DFT results

At the r²SCAN+rVV10 level, the barium palladium bismuth antimonide BaPdBiSb (Cmcm) shows a modulus of rigidity (G) of 23.3 GPa, a Young modulus of 61.8 GPa, a lateral contraction ratio ν of 0.33, a D_calc of 8.17 g/cc, a K of 59.3 GPa and a universal anisotropy factor A_U of 0.13.

At the r²SCAN+rVV10 shifted to the HSE06 gap level, C12H6O2S2 (P21/c) shows a RI at 589 nm (along b) of 1.73, a 589 nm refractive index for polarization 8° off the c-axis of 2.01 and a refractive index at 589 nm for light polarized almost perpendicular to the bc plane of 3.23.

According to r²SCAN+U, the francium lithium chromium fluoride Fr2LiCrF6 (P-3m1) has a m*_DOS (electrons) of 16 m_0, a N_C (300 K) of 1.7e+21 per cm³, a gap to the next-higher conduction band in the same spin channel of 0.00 eV, an energy separation to the opposite-spin conduction band minimum of 0.63 eV, a hole effective mass of 24 m_0 and a m_dh* of 15 m_0.

According to r2SCAN, the lutetium silver oxide LuAgO2 (P63/mmc) has an effective mass of conduction electrons within the a–b plane of 0.83 m_0 and a m_e*[001] of 0.32 m_0.

At the r2SCAN level, the scandium nickel boride Sc3NiB7 (Cmcm) shows a mean Sc Bader volume of 9.7 Å³, a mean Ni Bader volume of 9.8 Å³ and a mean B Bader volume of 9.8 Å³.

According to r2SCAN, the calcium platinum silicide Ca2Pt3Si (P63/mmc) has a real part of the dielectric function at 633 nm of -2.7 and an imaginary part of the dielectric function at 633 nm of 15.

According to r²SCAN shifted to the HSE06 gap, the indium chromium neptunium oxide In2CrNpO8 (Cmmm) has a n_a(589 nm) of 2.51, a RI at 589 nm (along b) of 2.10 and an index of refraction for c-polarized light (589 nm) of 2.43.

According to r2SCAN, Sc5Ru4Sn (P4/mmm) has a mean Sc Bader volume of 10.5 Å³, a mean Ru Bader volume of 23.5 Å³ and a mean Sn Bader volume of 28.7 Å³.